| compound | space group | system | method | remark | result |
|---|---|---|---|---|---|
| (0001)-oriented Co2 Cu1 Sc4 surface | R3̄m, rhombohedral | slab thickness = 7.0 Å | r2SCAN | - | mean NN distance 2.678 angstrom; distance between the top and bottom atomic planes of the slab 5.470 angstrom; minimum atomic pair distance r_min 2.636 angstrom |
| (112̄0)-oriented Ir1 O6 Po1 Rb1 surface | P312, trigonal | slab thickness = 5.5 Å | r2SCAN | doubtful | mean NN distance 1.945 angstrom; distance between the top and bottom atomic planes of the slab 4.384 angstrom; minimum atomic pair distance r_min 1.728 angstrom |
| (112̄0)-oriented Fe1 Ge2 Y1 surface | R3̄m, rhombohedral | slab thickness = 8.0 Å | PBEsol+DMFT | not the ground state | largest screened d-shell local moment in the paramagnetic phase 1.943 μB; max. instantaneous d moment 2.365 μB; quasiparticle mass enhancement factor m*/mb 3.261 |
| Al7 Ni1 Ru6 | R3̄, rhombohedral | Si_{Al} defect (next to 1 Ni and 7 Ru), 1 out of 14 | SOGGA | - | average DOS within approximately ±0.4 eV of the Fermi level 0.648 states/eV per atom |
| Ga2 In1 P3 | P2, monoclinic | S_{P} defect (next to 3 Ga and 1 In), 1 out of 12 | PBEsol | - | computed widest band gap in the vicinity of the Fermi level 0.865 eV; computed highest occupied to lowest unoccupied eigenvalue gap 0.000 eV |
| Al1 Sb1 | F4̄3m, cubic | Pt_{Al} defect, 1 out of 27 | r2SCAN | - | cell parameter a 6.171 angstrom; average of the 4 shortest interatomic distances from the doping site 2.609 angstrom; relative change in volume per atom -0.307 % |
| In3B3P5As | P3m1 | Ga substituting for B (next to 3 As and 1 P), 1 in 9 | r2SCAN | - | average DOS within approximately ±0.4 eV of the Fermi level 0.069 states/eV per atom |
| As4 Cd2 Ge1 | Pnma, orthorhombic | Mn_{Ge} defect, 1 out of 4 | AM05 | doubtful: the moment doesn't fit the electron count, so bands are partly filled on this k-mesh | total spin magnetic moment of the cell 3.46 μB; maximum spin magnetic moment on a single atom 3.471 μB |
| Ba2 Mg4 Sb1 Sn3 | P4̄m2, tetragonal | - | PBEsol | - | average DOS within approximately ±0.4 eV of the Fermi level 0.228 states/eV per atom |
| SrSnS2 | Cm | (010) surface, 11.7 Å film | TASK | - | VBM depth below vacuum 3.86 eV |
| PdGa3 | Cmcm | (100) surface, 6.8 Å film | HSE06 | doubtful | average DOS within approximately ±0.2 eV of the Fermi level 0.244 states/eV per atom |
| Ge2 Ni2 Sm1 | I4/mmm, tetragonal | Ga_{Ge} defect, 1 out of 10 | PBEsol | - | average DOS within approximately ±0.4 eV of the Fermi level 2.115 states/eV per atom; spin polarization ratio near the Fermi energy 64.79 %; total spin magnetic moment of the cell 28.88 μB; maximum spin magnetic moment on a single atom 5.514 μB |
| As2 Ga1 In2 Sb1 | I4̄m2, tetragonal | Pb_{In} defect, 1 out of 10 | r2SCAN+rVV10+SOC | doubtful: it includes the strain energy of another functional's geometry | substitution energy E_sub 1.39 eV |
| MgScGa | P63/mmc | (10-10) surface, 12.3 Å film | optB88-vdW | doubtful | average DOS within approximately ±0.2 eV of the Fermi level 0.840 states/eV per atom |
| Co1 In1 Sc3 | P6₃/mmc, hexagonal | Rh_{Co} defect, 1 out of 6 | HSE06 | - | average DOS within approximately ±0.4 eV of the Fermi level 0.577 states/eV per atom |
| C6 Hf1 Ta5 | P3̄m1, trigonal | - | mBEEF | - | average DOS within approximately ±0.4 eV of the Fermi level 0.290 states/eV per atom |
| Ga1 Pd14 V1 | P4/mmm, tetragonal | neutral Ga_{Pd} defect (site 5 of 5), 32 atoms per supercell, pure elements as reference | PBEsol | - | formation energy -1.70 eV |
| Ag2 Mg1 Sn1 Te4 | I4̄, tetragonal | Cd_{Ag} defect (site 2 of 2), 1 out of 8 | PET-OMat-S (machine-learned potential) | - | substitution energy E_sub -0.43 eV |
| LiSrBi | Pnma | (100) surface, 16.2 Å film | r2SCAN | - | EA 3.00 eV |
| Al3 Au4 Ge1 Sr2 | P4̄m2, tetragonal | neutral Al_{Ge} defect, 40-atom supercell | AM05 | - | average DOS within approximately ±0.4 eV of the Fermi level 0.421 states/eV per atom |
| Pd2AsSe | P21/c | (001) surface, 14.2 Å film | PBEsol | - | work function φ 4.94 eV |
| Bi1 Ca2 O6 Sb1 | R3̄, rhombohedral | As_{Sb} defect, 1 out of 4 | HSE06 | doubtful: it includes the strain energy of another functional's geometry | substitution energy E_sub 1.11 eV |
| ordered Cd₀.₆Hg₀.₄S₀.₈Te₀.₂ | Imm2, orthorhombic | - | HISS | - | computed widest band gap in the vicinity of the Fermi level 1.001 eV; computed highest occupied to lowest unoccupied eigenvalue gap 1.001 eV |
| Co1 Ge1 La1 Pb1 Si1 | Imm2, orthorhombic | - | HSE06 | - | computed E_gap 0.00 eV |